r²SCAN gives a Ga atom (bonded to 4 O; to 5 O without the defect; 2.41 Å from the defect) at an O vacancy (charge 0; the missing O was bonded to 1 In and 2 Ga; nearest metals Ga at 1.5 Å, In at 1.9 Å, Ga at 2.4 Å, Ga at 3.3 Å and Ga at 3.7 Å) in amorphous 2:3:1 indium-gallium-zinc oxide (remark: not checked against measurements; a learned potential made the glass; with the core hole its sign may differ) an initial-state Ga 1s binding-energy shift (relative to its element's mean in the defect-free film) of 0.03 eV and an initial-state Ga 1s binding-energy shift (relative to the same atom without the defect) of 0.18 eV.
r²SCAN gives a Ga atom (bonded to 6 O; 3.85 Å from the defect) at interstitial H (charge -1; as H on metal; nearest metals Ga at 1.7 Å, Ga at 1.9 Å, Ga at 2.8 Å, Ga at 3.2 Å and Ga at 3.3 Å) in amorphous Ga2O3 (remark: not checked against measurements; a learned potential made the glass; usually not the lowest form at this charge; without the cell's charged background, about 0.2 eV higher per unit of positive charge; with the core hole its sign may differ) an initial-state Ga 1s binding-energy shift (relative to its element's mean in the defect-free film) of -0.62 eV and an initial-state Ga 1s binding-energy shift (relative to the same atom without the defect) of -0.02 eV.
r²SCAN gives a Ga atom (neighbours O at 1.83, 1.92, 1.94 and 1.99 Å; H at 1.70 Å; nearest metal Ga at 2.97 Å; 1.7 Å from the defect) at an O vacancy holding two H (charge 0; as two H on metals; the missing O was bonded to 2 In, 1 Ga and 1 Zn; nearest metals Zn at 2.1 Å, In at 2.2 Å, Ga at 2.3 Å, In at 2.4 Å and In at 3.3 Å) in amorphous 1:2:1 indium-gallium-zinc oxide (remark: not checked against measurements; a learned potential made the glass; with the core hole its sign may differ) an initial-state Ga 1s binding-energy shift (relative to its element's mean in the defect-free film) of -0.15 eV and an initial-state Ga 1s binding-energy shift (relative to the same atom without the defect) of 0.03 eV.
r²SCAN gives a Ga atom (bonded to 6 O; to 5 O without the defect; 2.31 Å from the defect) at interstitial H (charge +1; as a hydroxyl; nearest metals Ga at 2.3 Å, Zn at 2.3 Å, Ga at 2.6 Å, Ga at 2.7 Å and Ga at 2.8 Å) in amorphous Ga-Zn oxide (Ga:Zn = 5:1) (remark: not checked against measurements; a learned potential made the glass; includes a lasting rearrangement of the glass; without the cell's charged background, about 0.2 eV higher per unit of positive charge; with the core hole its sign may differ) an initial-state Ga 1s binding-energy shift (relative to its element's mean in the defect-free film) of 0.31 eV and an initial-state Ga 1s binding-energy shift (relative to the same atom without the defect) of 0.32 eV.
r²SCAN predicts that a Ga atom (neighbours O at 1.83, 1.83 and 1.85 Å; H at 1.62 Å; nearest metal Ga at 2.97 Å; 1.62 Å from the defect) at an O vacancy holding two H (charge 0; as two H on metals; the missing O was bonded to 1 In and 3 Zn; nearest metals Zn at 1.8 Å, In at 1.9 Å, Zn at 2.0 Å, Zn at 3.2 Å and Zn at 3.2 Å) in low-density amorphous InGaZnO4 (4.75 g/cm³) (remark: not checked against measurements; a learned potential made the glass; includes a lasting rearrangement of the glass; with the core hole its sign may differ) has an initial-state Ga 1s binding-energy shift (relative to its element's mean in the defect-free film) of 0.23 eV and an initial-state Ga 1s binding-energy shift (relative to the same atom without the defect) of 0.60 eV.
r²SCAN predicts that a Ga atom (bonded to 5 O; 2.84 Å from the defect) at an O vacancy holding one H (charge +1; as H on metal; the missing O was bonded to 1 In and 2 Ga; nearest metals Ga at 1.9 Å, In at 2.3 Å, Ga at 2.5 Å, Ga at 2.8 Å and Ga at 3.5 Å) in amorphous In-Ga-O with In:Ga = 1:2 (remark: not checked against measurements; a learned potential made the glass; without the cell's charged background, about 0.2 eV higher per unit of positive charge; with the core hole its sign may differ) has an initial-state Ga 1s binding-energy shift (relative to its element's mean in the defect-free film) of -0.26 eV and an initial-state Ga 1s binding-energy shift (relative to the same atom without the defect) of 0.06 eV.
r²SCAN gives a Ga atom (bonded to 4 O; 3.95 Å from the defect) at an O vacancy holding one H (charge -1; as H on metal; the missing O was bonded to 1 Ga and 3 Zn; nearest metals Zn at 1.3 Å, Ga at 1.7 Å, Zn at 2.0 Å, Zn at 2.1 Å and Zn at 3.2 Å) in amorphous Ga-Zn-O with Ga:Zn = 1:2 (remark: not checked against measurements; a learned potential made the glass; it may ionize in a larger cell; metals trap two of the electrons, and in HSE06 such forms are almost never as stable as charge +1; without the cell's charged background, about 0.2 eV higher per unit of positive charge; with the core hole its sign may differ) an initial-state Ga 1s binding-energy shift (relative to its element's mean in the defect-free film) of 0.12 eV and an initial-state Ga 1s binding-energy shift (relative to the same atom without the defect) of -0.28 eV.
r²SCAN predicts that a Ga atom (bonded to 4 O; 3.15 Å from the defect) at interstitial H (charge -1; as H on metal; nearest metals Ga at 1.5 Å, Zn at 2.1 Å, Ga at 2.7 Å, Zn at 2.9 Å and Ga at 3.1 Å) in amorphous Ga-Zn-O with Ga:Zn = 1:1 (remark: not checked against measurements; a learned potential made the glass; usually not the lowest form at this charge; without the cell's charged background, about 0.2 eV higher per unit of positive charge; with the core hole its sign may differ) has an initial-state Ga 1s binding-energy shift (relative to its element's mean in the defect-free film) of -0.23 eV and an initial-state Ga 1s binding-energy shift (relative to the same atom without the defect) of -0.26 eV.
r²SCAN gives a Ga atom (bonded to 4 O; 2.88 Å from the defect) at an O vacancy holding two H (charge +2; as one H on metal and a hydroxyl; the missing O was bonded to 3 Ga; nearest metals Ga at 1.9 Å, Ga at 2.2 Å, Ga at 2.3 Å, In at 3.5 Å and Ga at 3.7 Å) in amorphous In-Ga-O with In:Ga = 1:5 (remark: not checked against measurements; a learned potential made the glass; without the cell's charged background, about 0.2 eV higher per unit of positive charge; with the core hole its sign may differ) an initial-state Ga 1s binding-energy shift (relative to its element's mean in the defect-free film) of 0.74 eV and an initial-state Ga 1s binding-energy shift (relative to the same atom without the defect) of 0.12 eV.
r²SCAN gives a Ga atom (bonded to 4 O; 2.58 Å from the defect) at an O vacancy holding two H (charge +2; as one H on metal and a hydroxyl; the missing O was bonded to 1 In, 1 Ga and 1 Zn; nearest metals Ga at 2.1 Å, Zn at 2.2 Å, In at 2.7 Å, Ga at 2.8 Å and Zn at 3.1 Å) in amorphous 1:4:1 indium-gallium-zinc oxide (remark: not checked against measurements; a learned potential made the glass; without the cell's charged background, about 0.2 eV higher per unit of positive charge; with the core hole its sign may differ) an initial-state Ga 1s binding-energy shift (relative to its element's mean in the defect-free film) of 0.30 eV and an initial-state Ga 1s binding-energy shift (relative to the same atom without the defect) of 0.20 eV.
r²SCAN gives a Ga atom (neighbours O at 1.81, 1.84, 1.87 and 1.89 Å; nearest metal Ga at 3.09 Å) in amorphous Ga-Zn-O with Ga:Zn = 2:1 (no defects, quench #7) (remark: not checked against measurements; a learned potential made the glass) an initial-state Ga 1s binding-energy shift (relative to its element's mean in the defect-free film) of 0.05 eV.